1. HfHF(ads) on HfN(100) with Hf/N termination: rev-vdW-DF2 shortest bond from adsorbate Hf to surface N 2.04 Å, shortest bond from adsorbate Hf to surface Hf 3.09 Å, shortest bond from adsorbate F to surface Hf 2.25 Å, shortest bond from adsorbate H to surface Hf 2.03 Å, Hf-F bond length within the adsorbate 2.06 Å, Hf-H bond length within the adsorbate 2.01 Å